First-principles data

At the r2SCAN+SOC level, a two-dimensional (2D) nanosheet of SnTiNb2S8 (C2) (1-layer) (remark: doubtful: it includes the strain energy of another functional's geometry) shows a formation energy of -1.03 eV per atom.
According to DFT-HSE06, a two-dimensional (2D) nanosheet of VSnPt2Se8 (C2/m) (1-layer) (remark: doubtful: it includes the strain energy of another functional's geometry) has a formation energy of -0.49 eV per atom.
At the DFT-r2SCAN level, SrTe (P63/mmc) shows a formation energy of -1.98 eV per atom.
At the r2SCAN+D3(BJ)+SOC level, BaSr2Te2S (C2/c) shows a formation energy of -2.18 eV per atom.
According to r2SCAN+D3(BJ), Mo2W2ReS9Te (Cm) has a formation energy of -0.81 eV per atom.
At the optB88-vdW level, Nb3Pd2 (I4/mmm) (remark: doubtful: it includes the strain energy of another functional's geometry) shows a formation energy of -0.24 eV per atom.
According to DFT (LDA), YTeBr (Pmmn) (remark: doubtful: it includes the strain energy of another functional's geometry) has a formation energy of -1.74 eV per atom.
According to PET-OMat-S (machine-learned potential), ordered Y2NiSi0.5Ge1.5 (Cm) has a formation energy of -0.84 eV per atom.
According to DFT-r2SCAN, FeNiRh4S8 (F-43m) has a formation energy of -0.55 eV per atom.
According to DFT-r2SCAN, Y5Ga4 (C2/m) has a formation energy of -0.69 eV per atom.
At the MACE-MPA-0 (machine-learned potential) level, HfTiRu6C (F-43m) shows a formation energy of -0.35 eV per atom.
At the DFT-r2SCAN level, TiTaNi2Al3Si (Pmm2) shows a formation energy of -0.36 eV per atom.
At the SevenNet-0 (machine-learned potential) level, Fe4Pd3Ni (C2/m) shows a formation energy of -0.03 eV per atom.
According to DFT (LDA), Bi3Sb5O4S8 (Imm2) (remark: doubtful: it includes the strain energy of another functional's geometry) has a formation energy of -0.78 eV per atom.
At the r2SCAN+D3(BJ) level, a sheet of Pt2PdSe6 (P-31m) (1 layer) shows a formation energy of -0.29 eV per atom.
At the vdW-DF3-opt2 level, ZrW2Te6 (P-31m) shows a formation energy of -0.17 eV per atom.
According to MACE-MPA-0 (machine-learned potential), BaAu2GaSi (P4/nmm) has a formation energy of -0.52 eV per atom.
At the SevenNet-l3i5 (machine-learned potential) level, LaBiO2Se (P21/m) shows a formation energy of -2.04 eV per atom.
At the DFT (LDA) level, VGa2Al8 (P-1) (remark: doubtful: it includes the strain energy of another functional's geometry) shows a formation energy of -0.06 eV per atom.
According to WC, MgNi5 (Cmmm) (remark: doubtful: it includes the strain energy of another functional's geometry) has a formation energy of -0.02 eV per atom.
At the DFT-r2SCAN level, ordered Hf0.25Zr1.75S (Cm) shows a formation energy of -1.23 eV per atom.
At the DFT-PBEsol level, B19 VPt (Pmma) shows a formation energy of -0.58 eV per atom.
At the DFT-HSE06 level, ordered Mo0.5W0.5Se3 (Amm2) (remark: doubtful: it includes the strain energy of another functional's geometry) shows a formation energy of 0.05 eV per atom.
At the LAK level, Y2SiS (I41/amd) shows a formation energy of -1.57 eV per atom.
According to MACE-MPA-0 (machine-learned potential), Nb4BC (Fdd2) has a formation energy of -0.42 eV per atom.
At the DFT-r2SCAN level, Li12TaBi3O16 (R3m) shows a formation energy of -1.91 eV per atom.
According to MACE-MPA-0 (machine-learned potential), LaY2Fe8Ni (R3m) has a formation energy of -0.04 eV per atom.
At the DFT-r2SCAN level, ordered Sn2Mg0.5Zn0.5O3 (Pm) shows a formation energy of -1.50 eV per atom.
According to r2SCAN+SOC, Pt2B (Pnnm) has a formation energy of -0.24 eV per atom.
At the r2SCAN+D3(BJ)-ATM level, LaLuGa2O6 (R32) shows a formation energy of -2.94 eV per atom.
At the DFT-PBEsol level, ordered Hf0.25Ti0.75ZrO (P3m1) shows a formation energy of -1.81 eV per atom.
According to DFT-HSE06, MgYLuNi9 (R3m) has a formation energy of -0.38 eV per atom.